Computed values

r²SCAN run on amorphous form of InGaZnO4, O atom (bonded to 4 Zn; 3.00 Å from the defect) at an O vacancy (charge 0; the missing O was bonded to 2 In, 1 Ga and 1 Zn; nearest metals In at 1.9 Å, Zn at 2.0 Å, Ga at 2.0 Å, In at 2.1 Å and Zn at 3.3 Å) (remark: not checked against measurements; a learned potential made the glass; with the core hole its sign may differ) finished: O 1s binding energy shift without final-state effects, relative to the O average in the defect-free film = 0.13 eV, initial-state chemical shift of the O 1s XPS binding energy from the same atom's defect-free value = 0.02 eV